Calculated properties

When the loss of one H atom from adsorbed CH$_3$C(CH$_3$)OH to the Cu(111) surface, leaving CH$_3$C(CH$_2$)OH* and H* is calculated with harmonic transition-state theory on RPBE//rev-vdW-DF2, the log10(k$_f$/s⁻¹) at 200 °C is 13.0, the log10(k$_f$/s⁻¹) at 300 °C is 13.1, the log10(k$_f$/s⁻¹) at 400 °C is 13.1 and the lg(k$_{rev}$/s⁻¹) at 300 °C, site-normalised, unit coverages is 8.4.

We ran harmonic transition-state theory on RPBE//rev-vdW-DF2 on Mo–Br bond cleavage in adsorbed MoBr on Mo(321), leaving Mo* and Br* (remark: no saddle, as the path falls straight to the products) and found that its log10(k$_f$/s⁻¹) at 200 °C is 11.2, its log10(k$_f$/s⁻¹) at 300 °C is 11.4, its log10(k$_f$/s⁻¹) at 400 °C is 11.6 and its lg(k$_{rev}$/s⁻¹) at 300 °C, site-normalised, unit coverages is 10.8.

We ran harmonic transition-state theory on optB88-vdW//rev-vdW-DF2 on the elementary step CH$_2$NH$_2$* + * → CH$_2$* + NH$_2$* on Si-terminated TiSi$_2$(111) in the C54 phase (remark: the same calculation in rev-vdW-DF2 missed its lab check on barriers) and found that its log10(k$_f$/s⁻¹) at 200 °C is 1.7, its log10(k$_f$/s⁻¹) at 300 °C is 3.7, its log10(k$_f$/s⁻¹) at 400 °C is 5.2 and its lg(k$_{rev}$/s⁻¹) at 300 °C, site-normalised, unit coverages is -1.7.

When the reaction Al(dmap)Cl2* → AlCl2* + dmap* on Al-terminated θ-CuAl2(001) (dmap: 1-dimethylamino-2-propoxide) is calculated with harmonic transition-state theory on rev-vdW-DF2 (remark: this method missed its lab check on barriers), the log10(k$_f$/s⁻¹) at 200 °C is -3.9, the log10(k$_f$/s⁻¹) at 300 °C is -0.8, the log10(k$_f$/s⁻¹) at 400 °C is 1.4, the lg(k$_{rev}$/s⁻¹) at 300 °C, site-normalised, unit coverages is 1.3 and the reactive sticking coefficient at 300 °C (log10) is -3.1.

We ran harmonic transition-state theory on r²SCAN+rVV10//rev-vdW-DF2 on the reaction RuO(MeCp)* → RuO* + (MeCp)* on Ru(0001) (remark: the same calculation in rev-vdW-DF2 missed its lab check on barriers; DFT didn't follow the whole path) and found that its log10(k$_f$/s⁻¹) at 200 °C is 0.2, its log10(k$_f$/s⁻¹) at 300 °C is 2.3, its log10(k$_f$/s⁻¹) at 400 °C is 3.8 and its lg(k$_{rev}$/s⁻¹) at 300 °C, site-normalised, unit coverages is 1.2.

We ran harmonic transition-state theory on r²SCAN+rVV10//rev-vdW-DF2 on the elementary step Al(CH$_3$)$_3$* → Al(CH$_3$)$_2$* + CH$_3$* on CoAl(110) with mixed Al/Co termination (remark: the same calculation in rev-vdW-DF2 missed its lab check on barriers; it probably has a faster way to split; DFT didn't follow the whole path; the slab's lower magnetic state isn't used) and found that its log10(k$_f$/s⁻¹) at 200 °C is 11.6, its log10(k$_f$/s⁻¹) at 300 °C is 11.8, its log10(k$_f$/s⁻¹) at 400 °C is 11.8, its lg(k$_{rev}$/s⁻¹) at 300 °C, site-normalised, unit coverages is 5.8 and its reactive sticking coefficient at 300 °C (log10) is 0.0.

We ran harmonic transition-state theory on RPBE//rev-vdW-DF2 on the conversion of adsorbed MoI$_4$ and adsorbed SiI$_3$ into adsorbed MoI$_3$ and adsorbed SiI$_4$ on Si-terminated tetragonal MoSi$_2$(112) (remark: close to its periodic image, so may depend on the cell's size; only an estimate, as no saddle converged) and found that its base-10 logarithm of the per-site forward rate constant in s⁻¹ at 200 °C and unit coverages is 2.8, its base-10 logarithm of the per-site forward rate constant in s⁻¹ at 300 °C and unit coverages is 4.6 and its base-10 logarithm of the per-site forward rate constant in s⁻¹ at 400 °C and unit coverages is 5.8.

When the decomposition of chemisorbed or physisorbed CHCHNH$_2$ to surface-bound CHCHNH and H on Al/Ni-terminated NiAl(110) is calculated with harmonic transition-state theory on RPBE//rev-vdW-DF2, the log10(k$_f$/s⁻¹) at 200 °C is 9.2, the log10(k$_f$/s⁻¹) at 300 °C is 10.0, the log10(k$_f$/s⁻¹) at 400 °C is 10.5 and the lg(k$_{rev}$/s⁻¹) at 300 °C, site-normalised, unit coverages is 5.3.